Calculated properties

At the LAK on r2SCAN geometries level, an O atom (bonded to 1 Ga and 2 Zn; 3.83 Å from the defect) at interstitial H (charge -1; as a hydroxyl; nearest metals Zn at 2.5 Å, Ga at 2.7 Å, Ga at 2.8 Å, Zn at 2.8 Å and In at 2.9 Å) in melt-quenched amorphous InGaZnO4 (quench rate 3 K/ps) (remark: such values missed their lab check; a learned potential made the glass; metals trap two of the electrons, and in HSE06 such forms are almost never as stable as charge +1) shows a ¹⁷O quadrupolar coupling constant C_Q of 4.78 MHz.